MgPuF$_6$ (space group Fm$\bar{3}$m, #225) was studied in r²SCAN, where its sizes of spin moments (with spin-orbit coupling, Pu) equals 3.34 μB and its net spin moment (with spin-orbit coupling) equals 3.85 μB per formula unit. Within r2SCAN+rVV10, YbBr3 (space group R-3) is found to have a sizes of spin moments (with spin-orbit coupling, Yb) of 0.73 μB.